Relaxed structures from a DFT study of interstitial O at the Si core of the basal 90° Shockley partial in SiC (P63mc)

They can include metastable forms and reference structures, such as a clean host or a free molecule. Learned potentials proposed many of the starting structures, and made any amorphous part.

The defect in the dipole's cell (C448OSi448), relaxed in r2SCAN:
897
Lattice="19.5527 -20.1928 -1.5565 17.7566 20.1928 1.5522 0 0 12.3107" pbc="T T T"
Si 8.973 -2.388 -0.185
C 8.889 -5.508 -0.064
C 17.589 -17.964 -0.015
Si 19.379 -17.34 -0.01
C 19.46 -15.447 -0.012
Si 15.942 -14.795 -0.013
Si 21.248 -14.82 -0.012
C 15.971 -12.905 -0.013
C 21.286 -12.918 -0.014
Si 14.206 -12.277 -0.013
Si 19.514 -12.285 -0.013
Si 24.855 -12.305 -0.021
C 14.204 -10.404 -0.014
C 19.521 -10.393 -0.012
C 24.866 -10.393 -0.015
Si 12.428 -9.795 -0.015
Si 17.742 -9.765 -0.012
Si 23.085 -9.751 -0.013
Si 28.433 -9.755 -0.018
C 12.41 -7.92 -0.02
C 17.719 -7.872 -0.01
C 23.076 -7.84 -0.01
C 28.443 -7.825 -0.012
Si 8.883 -7.357 -0.036
Si 14.169 -7.285 -0.013
Si 19.488 -7.24 -0.009
Si 24.859 -7.193 -0.009
Si 30.237 -7.201 -0.02
C 14.127 -5.408 -0.009
C 19.431 -5.35 -0.006
C 24.829 -5.281 -0.003
C 30.265 -5.284 -0.025
Si 10.643 -4.89 -0.02
Si 5.411 -4.814 -0.022
Si 15.87 -4.749 -0.006
Si 21.196 -4.706 -0.006
Si 32.088 -4.687 -0.014
Si 26.62 -4.611 0.026
C 10.651 -3.058 -0.009
C 5.495 -2.928 -0.02
C 15.766 -2.858 0.002
C 21.072 -2.813 -0.002
C 32.174 -2.782 -0.02
Si 13.982 -2.254 0.004
Si 3.796 -2.238 0.009
Si 19.251 -2.197 0.001
Si 24.633 -2.112 0.015
Si 30.384 -2.105 -0.034
C 13.773 -0.367 0.028
C 19.022 -0.313 0.012
C 36.03 -0.303 -0.003
C 26.561 -2.675 0.083
C 4.061 -0.345 0.07
Si 5.936 0.244 0.121
Si 11.983 0.229 0.07
Si 27.164 0.533 0.341
Si 9.402 0.204 1.201
C 8.073 -3.03 1.362
Si 25.074 0.532 1.407
C 8.964 2.096 1.413
C 20.241 -17.978 1.531
C 22.124 -15.463 1.528
C 16.811 -15.431 1.525
Si 18.589 -14.806 1.526
Si 23.923 -14.847 1.521
C 13.326 -12.885 1.526
C 18.625 -12.91 1.526
C 23.956 -12.935 1.52
Si 16.858 -12.281 1.525
Si 22.181 -12.291 1.524
C 11.548 -10.416 1.525
C 16.86 -10.398 1.526
C 22.192 -10.39 1.526
C 27.54 -10.403 1.521
Si 9.771 -9.813 1.522
Si 15.083 -9.778 1.526
Si 20.409 -9.759 1.527
Si 25.761 -9.749 1.524
C 9.763 -7.948 1.51
C 15.061 -7.895 1.525
C 20.39 -7.859 1.529
C 25.763 -7.826 1.529
Si 11.528 -7.329 1.525
Si 16.822 -7.257 1.529
Si 22.167 -7.222 1.53
Si 27.55 -7.182 1.532
C 6.258 -5.459 1.515
C 11.507 -5.467 1.529
C 16.768 -5.372 1.532
C 22.116 -5.328 1.533
C 27.559 -5.262 1.542
Si 8.03 -4.88 1.457
Si 13.239 -4.789 1.529
Si 18.521 -4.727 1.533
Si 23.89 -4.672 1.535
Si 29.389 -4.652 1.529
C 2.896 -2.872 1.54
C 13.163 -2.898 1.542
C 18.4 -2.835 1.538
C 23.769 -2.776 1.54
C 29.46 -2.756 1.529
Si 6.375 -2.359 1.525
Si 11.392 -2.312 1.526
Si 16.599 -2.217 1.544
Si 21.929 -2.174 1.537
Si 33.127 -2.172 1.524
C 1.358 -0.316 1.55
C 21.676 -0.292 1.539
C 33.376 -0.28 1.499
Si 19.873 0.33 1.545
Si 35.176 0.337 1.523
Si 29.937 0.394 1.514
C 3.36 2.196 1.55
C 19.713 2.223 1.544
Si 5.186 2.799 1.543
Si 10.747 2.759 1.515
Si 16.14 2.824 1.547
Si 21.458 2.867 1.542
Si 31.864 2.893 1.54
C 5.251 4.701 1.534
C 10.684 4.662 1.53
C 16.059 4.715 1.543
C 21.389 4.751 1.546
C 31.924 4.779 1.54
Si 7.057 5.312 1.508
Si 12.465 5.319 1.539
Si 17.829 5.359 1.543
Si 28.426 5.453 1.544
C 7.078 7.234 1.526
C 12.441 7.23 1.54
C 17.793 7.253 1.543
C 23.115 7.281 1.546
C 28.425 7.317 1.54
Si 10.653 7.858 1.537
Si 16.009 7.872 1.542
Si 21.339 7.888 1.544
Si 26.65 7.909 1.546
C 10.657 9.776 1.54
C 16.006 9.766 1.543
C 21.328 9.765 1.542
C 26.642 9.77 1.537
Si 14.229 10.404 1.543
Si 19.557 10.396 1.542
Si 24.867 10.379 1.539
C 24.866 12.247 1.534
C 14.254 12.31 1.545
C 19.573 12.287 1.543
Si 16.043 12.93 1.545
Si 21.349 12.897 1.541
C 16.102 14.824 1.548
C 21.393 14.779 1.542
Si 17.898 15.45 1.548
Si 27.664 -2.091 1.597
C 11.149 -0.422 1.592
C 16.369 -0.332 1.562
Si 3.161 0.304 1.567
Si 14.554 0.285 1.585
C 14.37 2.179 1.551
C 30.088 2.287 1.553
C 24.909 2.384 1.551
Si 26.663 2.986 1.595
C 26.664 4.841 1.57
Si 23.142 5.403 1.55
C 18.015 17.346 1.554
Si 16.268 17.995 1.551
C 28.162 -0.237 1.714
C 6.747 -0.523 1.757
C 8.278 -0.528 2.472
Si 8.808 -2.359 2.905
Si 8.882 -7.344 3.045
C 8.878 -5.484 3.019
Si 10.617 -4.834 3.049
Si 24.678 -2.115 3.048
C 24.406 -0.231 3.015
C 30.83 -0.248 3.007
Si 32.578 0.361 3.047
Si 7.941 2.721 2.971
C 7.954 4.645 3.025
C 17.588 -17.962 3.061
Si 19.377 -17.338 3.066
C 19.459 -15.445 3.065
Si 15.954 -14.781 3.065
Si 21.246 -14.819 3.064
C 15.978 -12.897 3.066
C 21.285 -12.917 3.063
Si 14.209 -12.279 3.067
Si 19.513 -12.285 3.065
Si 24.856 -12.307 3.057
C 14.206 -10.407 3.066
C 19.521 -10.393 3.066
C 24.868 -10.394 3.063
Si 12.43 -9.8 3.064
Si 17.742 -9.766 3.066
Si 23.085 -9.752 3.065
Si 28.433 -9.755 3.062
C 12.416 -7.931 3.059
C 17.718 -7.873 3.067
C 23.077 -7.841 3.068
C 28.444 -7.826 3.071
Si 14.171 -7.286 3.063
Si 19.487 -7.24 3.069
Si 24.859 -7.194 3.068
Si 30.237 -7.202 3.073
C 14.129 -5.409 3.064
C 19.431 -5.351 3.072
C 24.831 -5.284 3.07
C 30.268 -5.286 3.081
Si 5.412 -4.82 3.064
Si 15.869 -4.748 3.071
Si 21.195 -4.707 3.071
Si 32.094 -4.695 3.072
Si 26.624 -4.617 3.071
C 5.5 -2.942 3.072
C 10.574 -2.939 3.056
C 15.762 -2.854 3.079
C 21.069 -2.816 3.072
C 32.192 -2.8 3.076
C 26.572 -2.686 3.069
Si 3.791 -2.248 3.079
Si 13.972 -2.248 3.086
Si 19.251 -2.199 3.075
Si 30.421 -2.111 3.066
C 13.686 -0.366 3.141
C 3.979 -0.349 3.109
C 19.019 -0.315 3.07
C 36.019 -0.302 3.07
Si 5.77 0.241 3.145
Si 0.517 0.322 3.09
Si 17.226 0.312 3.085
Si 22.539 0.362 3.053
C 6.071 2.133 3.066
C 11.655 2.121 3.086
C 17.056 2.206 3.082
C 22.346 2.249 3.084
C 32.719 2.256 3.073
C 27.53 2.372 3.142
Si 2.495 2.833 3.091
Si 13.444 2.784 3.09
Si 18.81 2.847 3.078
Si 24.066 2.929 3.1
Si 34.494 2.872 3.074
Si 29.282 2.996 3.089
C 13.371 4.683 3.08
C 18.732 4.733 3.08
C 24.026 4.799 3.1
C 29.301 4.847 3.08
Si 9.757 5.283 3.064
Si 15.15 5.338 3.082
Si 20.491 5.377 3.081
Si 25.781 5.437 3.105
Si 31.072 5.434 3.08
C 9.757 7.212 3.074
C 15.118 7.241 3.081
C 20.458 7.264 3.081
C 25.768 7.304 3.089
Si 7.978 7.868 3.068
Si 13.33 7.864 3.081
Si 18.679 7.88 3.081
Si 23.992 7.9 3.084
Si 29.31 7.913 3.08
C 13.331 9.77 3.082
C 18.671 9.766 3.081
C 23.983 9.766 3.079
Si 11.553 10.423 3.08
Si 16.898 10.4 3.082
Si 22.211 10.389 3.08
C 11.57 12.347 3.082
C 16.921 12.298 3.083
C 22.218 12.268 3.079
Si 18.702 12.918 3.083
Si 23.991 12.865 3.073
Si 13.369 12.953 3.082
C 18.759 14.807 3.085
C 13.417 14.853 3.083
Si 20.543 15.427 3.083
Si 15.228 15.468 3.085
C 15.338 17.366 3.087
Si 18.921 17.98 3.093
Si 11.811 0.22 3.187
Si 27.879 0.559 3.42
Si 8.339 0.213 4.293
C 8.059 -3.009 4.496
Si 29.994 0.539 4.469
C 8.794 2.083 4.502
C 20.24 -17.976 4.605
C 22.124 -15.461 4.602
C 16.813 -15.431 4.604
Si 18.591 -14.806 4.605
Si 23.922 -14.845 4.596
C 13.322 -12.893 4.606
C 18.626 -12.91 4.605
C 23.955 -12.934 4.596
Si 16.859 -12.279 4.605
Si 22.181 -12.291 4.601
C 11.548 -10.417 4.603
C 16.86 -10.396 4.606
C 22.192 -10.39 4.604
C 27.539 -10.405 4.598
Si 9.772 -9.814 4.598
Si 15.084 -9.776 4.604
Si 20.41 -9.757 4.605
Si 25.761 -9.748 4.602
C 9.765 -7.951 4.583
C 15.061 -7.892 4.604
C 20.393 -7.856 4.607
C 25.762 -7.824 4.607
Si 11.527 -7.327 4.589
Si 16.822 -7.256 4.606
Si 22.17 -7.218 4.607
Si 27.547 -7.173 4.61
C 6.259 -5.465 4.596
C 11.505 -5.462 4.582
C 16.768 -5.371 4.61
C 22.124 -5.32 4.609
C 27.539 -5.241 4.62
Si 8.021 -4.871 4.556
Si 13.245 -4.8 4.604
Si 18.521 -4.725 4.611
Si 23.903 -4.661 4.608
Si 29.345 -4.602 4.607
C 2.898 -2.866 4.62
C 13.177 -2.92 4.614
C 18.401 -2.833 4.614
C 23.804 -2.758 4.603
C 29.347 -2.625 4.603
Si 11.412 -2.365 4.626
Si 6.379 -2.3 4.608
Si 16.601 -2.217 4.618
Si 21.937 -2.17 4.603
Si 33.143 -2.174 4.605
C 1.37 -0.316 4.639
C 16.388 -0.331 4.624
C 21.647 -0.293 4.565
C 33.39 -0.283 4.594
Si 14.582 0.287 4.641
Si 19.857 0.33 4.595
Si 35.181 0.338 4.61
Si 25.105 0.399 4.623
C 3.374 2.191 4.633
C 14.387 2.181 4.623
C 19.702 2.223 4.615
C 24.953 2.292 4.637
C 30.149 2.389 4.617
Si 10.678 2.687 4.599
Si 5.206 2.785 4.627
Si 16.149 2.827 4.621
Si 21.443 2.871 4.614
Si 31.902 2.936 4.615
C 10.652 4.622 4.61
C 5.258 4.691 4.614
C 16.064 4.716 4.62
C 21.383 4.754 4.619
C 26.663 4.821 4.648
C 31.945 4.808 4.617
Si 7.064 5.298 4.587
Si 12.448 5.299 4.616
Si 17.832 5.359 4.62
Si 23.132 5.416 4.624
Si 28.426 5.44 4.629
C 7.081 7.226 4.603
C 12.433 7.218 4.617
C 17.795 7.254 4.62
C 23.11 7.289 4.622
C 28.425 7.308 4.622
Si 10.651 7.859 4.614
Si 16.01 7.873 4.619
Si 21.335 7.89 4.621
Si 26.65 7.907 4.625
C 10.657 9.776 4.617
C 16.006 9.767 4.62
C 21.326 9.766 4.619
C 26.642 9.767 4.615
Si 14.229 10.407 4.619
Si 19.556 10.397 4.62
Si 24.868 10.38 4.616
C 14.254 12.313 4.621
C 19.573 12.286 4.621
C 24.867 12.251 4.611
Si 16.043 12.931 4.621
Si 21.348 12.896 4.619
C 16.101 14.825 4.623
C 21.392 14.777 4.62
Si 17.898 15.451 4.625
C 18.014 17.349 4.63
Si 16.264 17.995 4.627
Si 27.382 -2.071 4.664
C 6.596 -0.403 4.687
Si 3.187 0.299 4.665
Si 26.672 2.96 4.672
C 11.019 -0.535 4.836
C 26.902 -0.232 4.779
C 9.479 -0.556 5.513
Si 8.973 -2.388 5.971
C 17.594 -17.962 6.139
Si 19.381 -17.339 6.145
C 19.462 -15.446 6.144
Si 15.948 -14.791 6.143
Si 21.249 -14.82 6.143
C 15.974 -12.902 6.143
C 21.287 -12.917 6.141
Si 14.207 -12.277 6.142
Si 19.515 -12.284 6.143
Si 24.854 -12.304 6.135
C 14.204 -10.404 6.142
C 19.522 -10.392 6.143
C 24.866 -10.392 6.14
Si 12.428 -9.795 6.14
Si 17.743 -9.764 6.144
Si 28.434 -9.755 6.138
Si 23.085 -9.75 6.143
C 12.41 -7.921 6.136
C 17.72 -7.871 6.145
C 23.077 -7.838 6.146
C 28.444 -7.827 6.144
Si 8.883 -7.357 6.119
Si 14.169 -7.285 6.143
Si 19.489 -7.238 6.146
Si 24.86 -7.19 6.147
Si 30.239 -7.204 6.135
C 8.889 -5.508 6.092
C 14.127 -5.408 6.147
C 19.433 -5.348 6.148
C 30.269 -5.29 6.129
Si 10.643 -4.89 6.136
Si 5.411 -4.814 6.133
Si 15.87 -4.749 6.149
Si 21.197 -4.702 6.147
Si 32.091 -4.69 6.141
C 10.651 -3.058 6.146
C 5.494 -2.928 6.136
C 21.074 -2.806 6.145
C 32.183 -2.786 6.135
Si 30.399 -2.108 6.126
C 36.027 -0.302 6.146
C 24.148 -0.243 6.091
C 30.712 -0.217 6.06
Si 22.415 0.358 6.106
Si 32.541 0.372 6.11
C 11.682 2.122 6.141
C 32.719 2.259 6.15
Si 7.952 2.725 6.09
C 7.958 4.648 6.125
Si 9.758 5.286 6.144
Si 7.978 7.868 6.146
C 24.831 -5.277 6.152
Si 26.626 -4.608 6.181
C 15.767 -2.857 6.157
C 26.572 -2.682 6.238
Si 13.982 -2.254 6.159
Si 3.795 -2.238 6.165
Si 19.253 -2.195 6.15
Si 24.635 -2.098 6.173
C 13.775 -0.366 6.183
C 4.061 -0.345 6.225
C 19.029 -0.31 6.151
Si 11.984 0.229 6.226
Si 0.512 0.324 6.165
Si 17.22 0.313 6.165
C 6.101 2.142 6.183
C 17.053 2.206 6.162
C 22.317 2.254 6.15
C 27.523 2.318 6.224
Si 2.492 2.837 6.165
Si 13.457 2.796 6.153
Si 18.808 2.844 6.158
Si 24.043 2.937 6.15
Si 29.284 2.94 6.178
Si 34.497 2.871 6.154
C 13.376 4.69 6.155
C 18.731 4.731 6.159
C 24.016 4.801 6.157
C 29.294 4.811 6.167
Si 15.154 5.341 6.157
Si 20.491 5.375 6.16
Si 25.777 5.429 6.178
Si 31.067 5.422 6.159
C 9.758 7.214 6.151
C 15.121 7.242 6.158
C 20.458 7.263 6.16
C 25.766 7.298 6.166
Si 13.332 7.862 6.155
Si 18.679 7.88 6.16
Si 23.991 7.898 6.162
Si 29.308 7.912 6.159
C 13.333 9.767 6.157
C 18.671 9.766 6.159
C 23.983 9.765 6.156
Si 11.556 10.417 6.157
Si 16.898 10.4 6.159
Si 22.211 10.388 6.158
C 11.577 12.333 6.16
C 16.92 12.298 6.16
C 22.218 12.267 6.157
Si 13.372 12.95 6.161
Si 18.702 12.919 6.16
Si 23.992 12.862 6.152
C 13.425 14.848 6.164
C 18.758 14.809 6.162
Si 20.543 15.429 6.162
Si 15.232 15.466 6.163
C 15.348 17.364 6.166
Si 18.921 17.98 6.173
Si 5.936 0.244 6.277
Si 27.404 0.481 6.461
Si 9.403 0.204 7.356
C 8.072 -3.03 7.518
O 26.213 0.008 7.484
Si 8.03 -4.88 7.612
C 8.965 2.096 7.568
C 20.241 -17.978 7.687
C 22.125 -15.463 7.683
C 16.815 -15.429 7.681
Si 18.592 -14.804 7.681
Si 23.923 -14.847 7.676
C 13.326 -12.886 7.681
C 18.627 -12.909 7.681
C 23.956 -12.934 7.676
Si 16.859 -12.279 7.681
Si 22.181 -12.29 7.68
C 11.547 -10.418 7.679
C 16.861 -10.396 7.681
C 22.192 -10.389 7.682
C 27.54 -10.403 7.677
Si 9.771 -9.814 7.677
Si 15.084 -9.778 7.681
Si 20.409 -9.758 7.683
Si 25.761 -9.747 7.679
C 9.764 -7.948 7.665
C 15.062 -7.894 7.68
C 20.391 -7.857 7.685
C 25.764 -7.824 7.684
Si 11.528 -7.329 7.68
Si 16.822 -7.256 7.684
Si 22.167 -7.219 7.685
Si 27.552 -7.179 7.688
C 6.258 -5.459 7.67
C 11.507 -5.467 7.684
C 16.769 -5.371 7.687
C 22.117 -5.323 7.687
C 27.563 -5.26 7.698
Si 13.239 -4.789 7.685
Si 18.522 -4.724 7.688
Si 23.891 -4.666 7.688
Si 29.398 -4.658 7.685
C 2.895 -2.872 7.695
C 13.164 -2.898 7.697
C 18.404 -2.83 7.691
C 23.762 -2.77 7.691
C 29.484 -2.774 7.685
Si 6.375 -2.359 7.681
Si 11.393 -2.312 7.681
Si 16.601 -2.215 7.698
Si 21.921 -2.166 7.69
Si 33.134 -2.173 7.681
Si 27.699 -2.066 7.749
C 11.15 -0.422 7.747
C 1.355 -0.316 7.704
C 16.376 -0.33 7.715
C 21.645 -0.283 7.688
C 33.388 -0.279 7.654
Si 3.159 0.304 7.722
Si 14.557 0.285 7.739
Si 19.855 0.332 7.696
Si 35.183 0.338 7.677
Si 30.071 0.398 7.684
Si 24.737 0.533 7.66
C 3.359 2.196 7.705
C 14.371 2.179 7.706
C 19.702 2.224 7.699
C 30.122 2.293 7.71
C 24.871 2.367 7.71
Si 5.185 2.799 7.698
Si 10.748 2.759 7.67
Si 16.141 2.824 7.702
Si 21.443 2.87 7.698
Si 31.886 2.902 7.697
C 5.251 4.701 7.69
C 10.685 4.662 7.685
C 16.06 4.715 7.698
C 21.383 4.752 7.701
C 26.654 4.808 7.721
C 31.933 4.785 7.696
Si 7.057 5.312 7.663
Si 12.465 5.319 7.694
Si 17.83 5.358 7.698
Si 23.136 5.404 7.705
Si 28.418 5.439 7.701
C 7.078 7.234 7.681
C 12.442 7.229 7.695
C 17.794 7.252 7.698
C 23.113 7.281 7.701
C 28.42 7.307 7.696
Si 10.653 7.858 7.692
Si 16.009 7.872 7.698
Si 21.337 7.887 7.699
Si 26.648 7.907 7.701
C 10.658 9.776 7.695
C 16.006 9.766 7.698
C 21.327 9.764 7.697
C 26.642 9.769 7.692
Si 14.229 10.404 7.698
Si 19.557 10.396 7.698
Si 24.867 10.378 7.694
C 24.866 12.246 7.689
C 14.254 12.31 7.7
C 19.573 12.287 7.699
Si 16.043 12.93 7.7
Si 21.349 12.897 7.696
C 16.102 14.824 7.702
C 21.392 14.779 7.697
Si 17.898 15.45 7.703
C 18.015 17.346 7.709
Si 16.268 17.995 7.705
Si 26.652 2.939 7.758
C 6.747 -0.523 7.913
C 28.397 -0.255 7.856
C 8.277 -0.528 8.627
Si 8.808 -2.359 9.061
Si 7.941 2.722 9.127
C 17.589 -17.962 9.222
Si 19.378 -17.338 9.224
C 19.459 -15.445 9.221
Si 15.954 -14.781 9.22
Si 21.246 -14.819 9.22
C 15.979 -12.896 9.22
C 21.285 -12.916 9.219
Si 14.209 -12.279 9.221
Si 19.514 -12.285 9.221
Si 24.856 -12.306 9.212
C 14.206 -10.407 9.221
C 19.521 -10.393 9.222
C 24.868 -10.393 9.218
Si 12.431 -9.8 9.218
Si 17.742 -9.765 9.222
Si 23.086 -9.75 9.22
Si 28.433 -9.754 9.218
C 12.416 -7.931 9.214
C 17.719 -7.873 9.223
C 23.077 -7.838 9.223
C 28.444 -7.825 9.227
Si 8.882 -7.344 9.2
Si 14.171 -7.286 9.218
Si 19.487 -7.239 9.224
Si 24.86 -7.19 9.223
Si 30.239 -7.203 9.23
C 8.878 -5.484 9.175
C 14.13 -5.408 9.22
C 19.431 -5.349 9.227
C 24.832 -5.277 9.224
C 30.271 -5.29 9.239
Si 5.412 -4.82 9.219
Si 10.617 -4.834 9.204
Si 15.87 -4.747 9.227
Si 21.195 -4.704 9.227
Si 32.097 -4.697 9.228
Si 26.624 -4.602 9.222
C 5.499 -2.942 9.227
C 10.574 -2.939 9.211
C 15.764 -2.853 9.234
C 21.069 -2.81 9.23
C 32.202 -2.804 9.233
C 26.568 -2.662 9.217
Si 3.79 -2.248 9.235
Si 13.973 -2.248 9.241
Si 19.25 -2.195 9.233
Si 24.648 -2.107 9.207
Si 30.435 -2.107 9.221
C 19.019 -0.312 9.234
C 36.018 -0.301 9.23
C 24.225 -0.242 9.233
C 30.893 -0.248 9.198
Si 0.517 0.323 9.248
Si 17.225 0.313 9.244
Si 32.615 0.364 9.22
C 6.071 2.133 9.221
C 11.656 2.121 9.241
C 17.054 2.206 9.239
C 22.32 2.252 9.246
C 32.733 2.259 9.233
Si 2.495 2.833 9.247
Si 13.445 2.784 9.245
Si 18.807 2.847 9.238
Si 34.503 2.875 9.232
Si 29.29 2.988 9.242
C 7.954 4.645 9.181
C 13.371 4.683 9.236
C 18.731 4.733 9.238
C 29.302 4.842 9.233
Si 9.757 5.283 9.22
Si 15.151 5.338 9.238
Si 20.49 5.377 9.239
Si 31.073 5.433 9.234
C 9.757 7.212 9.229
C 15.119 7.241 9.237
C 20.458 7.264 9.238
C 25.767 7.298 9.242
Si 7.978 7.868 9.224
Si 13.331 7.863 9.236
Si 18.679 7.88 9.237
Si 23.991 7.898 9.239
Si 29.308 7.91 9.235
C 13.332 9.769 9.237
C 18.671 9.766 9.237
C 23.983 9.765 9.234
Si 11.553 10.422 9.235
Si 16.898 10.4 9.237
Si 22.211 10.388 9.235
C 11.571 12.345 9.238
C 16.921 12.298 9.238
C 22.218 12.268 9.234
Si 18.702 12.918 9.238
Si 23.991 12.865 9.228
Si 13.37 12.952 9.238
C 18.758 14.807 9.241
C 13.419 14.851 9.238
Si 20.543 15.427 9.239
Si 15.23 15.467 9.241
C 15.343 17.365 9.242
Si 18.919 17.98 9.248
C 13.689 -0.366 9.296
C 3.978 -0.349 9.264
Si 5.769 0.241 9.3
Si 11.813 0.22 9.342
Si 22.44 0.358 9.255
C 27.54 2.353 9.292
Si 24.044 2.935 9.265
C 24.017 4.801 9.256
Si 25.777 5.428 9.256
Si 27.92 0.541 9.549
Si 8.339 0.214 10.448
Si 29.992 0.535 10.626
C 9.764 -7.95 10.738
Si 11.527 -7.327 10.744
C 11.505 -5.462 10.737
Si 8.021 -4.871 10.711
C 8.059 -3.009 10.651
C 8.794 2.083 10.658
Si 7.064 5.298 10.742
C 20.24 -17.976 10.762
C 22.124 -15.461 10.758
C 16.809 -15.433 10.759
Si 18.588 -14.807 10.761
Si 23.922 -14.845 10.751
C 13.323 -12.892 10.76
C 18.625 -12.911 10.76
C 23.955 -12.934 10.751
Si 16.858 -12.28 10.761
Si 22.181 -12.291 10.757
C 11.549 -10.416 10.757
C 16.86 -10.397 10.761
C 22.192 -10.39 10.759
C 27.539 -10.404 10.753
Si 9.772 -9.814 10.752
Si 15.083 -9.776 10.759
Si 20.41 -9.758 10.76
Si 25.761 -9.747 10.757
C 15.06 -7.892 10.759
C 20.392 -7.857 10.762
C 25.762 -7.822 10.762
Si 16.822 -7.256 10.762
Si 22.169 -7.219 10.762
Si 27.546 -7.169 10.765
C 6.259 -5.465 10.751
C 16.768 -5.371 10.765
C 22.121 -5.321 10.765
C 27.536 -5.232 10.774
Si 13.245 -4.8 10.759
Si 18.521 -4.725 10.767
Si 23.9 -4.665 10.765
Si 29.344 -4.597 10.759
C 2.898 -2.866 10.775
C 13.178 -2.92 10.769
C 18.402 -2.832 10.772
C 23.795 -2.767 10.764
C 29.345 -2.621 10.754
Si 11.412 -2.365 10.781
Si 6.379 -2.3 10.763
Si 16.602 -2.216 10.774
Si 21.929 -2.172 10.769
Si 33.145 -2.173 10.764
Si 27.373 -2.054 10.814
C 6.595 -0.403 10.842
C 1.37 -0.316 10.796
C 16.389 -0.33 10.783
C 21.622 -0.297 10.775
C 33.397 -0.282 10.773
Si 3.187 0.299 10.821
Si 14.582 0.288 10.797
Si 19.845 0.329 10.777
Si 35.184 0.338 10.777
Si 25.077 0.391 10.753
C 3.374 2.191 10.789
C 14.387 2.181 10.779
C 19.698 2.223 10.779
C 24.949 2.288 10.783
C 30.152 2.389 10.774
Si 10.678 2.687 10.754
Si 5.206 2.785 10.782
Si 16.149 2.827 10.778
Si 21.439 2.871 10.782
Si 31.902 2.936 10.771
Si 26.672 2.956 10.818
C 10.652 4.622 10.765
C 5.258 4.691 10.77
C 16.064 4.716 10.776
C 21.381 4.755 10.78
C 26.661 4.82 10.797
C 31.945 4.808 10.771
Si 12.448 5.299 10.771
Si 17.832 5.359 10.777
Si 23.131 5.416 10.784
Si 28.425 5.439 10.781
C 7.081 7.227 10.759
C 12.433 7.219 10.773
C 17.795 7.254 10.776
C 23.11 7.289 10.779
C 28.424 7.308 10.776
Si 10.651 7.859 10.769
Si 16.01 7.873 10.775
Si 21.335 7.89 10.777
Si 26.65 7.905 10.778
C 10.658 9.777 10.773
C 16.006 9.767 10.775
C 21.326 9.766 10.775
C 26.642 9.767 10.769
Si 14.23 10.406 10.775
Si 19.556 10.397 10.776
Si 24.868 10.38 10.771
C 14.254 12.313 10.777
C 19.572 12.286 10.776
C 24.867 12.251 10.766
Si 16.043 12.931 10.777
Si 21.348 12.896 10.774
C 16.102 14.825 10.779
C 21.391 14.777 10.776
Si 17.898 15.451 10.78
C 18.014 17.349 10.786
Si 16.265 17.995 10.784
C 26.875 -0.225 10.901
C 11.019 -0.535 10.991
C 9.479 -0.556 11.668
C 30.663 -0.216 12.234
Si 7.952 2.725 12.245
C 24.216 -0.257 12.27
Si 0.513 0.324 12.323
Si 17.217 0.312 12.329
Si 22.466 0.352 12.296
Si 32.515 0.371 12.279
C 6.101 2.142 12.338
C 11.682 2.122 12.297
C 17.053 2.205 12.321
C 22.335 2.248 12.31
C 32.709 2.257 12.309
Si 2.492 2.837 12.322
Si 13.456 2.796 12.309
Si 18.808 2.844 12.319
Si 24.059 2.932 12.31
Si 29.272 2.942 12.324
Si 34.491 2.869 12.312
C 7.958 4.648 12.28
C 13.376 4.69 12.311
C 18.731 4.732 12.317
C 24.022 4.8 12.313
C 29.294 4.815 12.32
Si 9.757 5.286 12.299
Si 15.153 5.341 12.312
Si 20.491 5.376 12.319
Si 25.781 5.434 12.331
Si 31.065 5.422 12.312
C 9.758 7.214 12.306
C 15.12 7.242 12.313
C 20.458 7.264 12.317
C 25.768 7.302 12.319
Si 7.978 7.868 12.301
Si 13.332 7.862 12.311
Si 18.679 7.88 12.315
Si 23.992 7.899 12.317
Si 29.31 7.914 12.312
C 13.333 9.767 12.312
C 18.671 9.766 12.315
C 23.983 9.766 12.311
Si 11.556 10.418 12.313
Si 16.898 10.4 12.315
Si 22.211 10.388 12.313
C 11.577 12.334 12.317
C 16.92 12.298 12.316
C 22.218 12.268 12.312
Si 13.372 12.95 12.318
Si 18.702 12.919 12.316
Si 23.992 12.863 12.307
C 13.425 14.848 12.321
C 18.758 14.809 12.318
Si 20.543 15.429 12.317
Si 15.233 15.466 12.32
C 15.349 17.363 12.324
Si 18.921 17.98 12.329
C 27.515 2.349 12.373
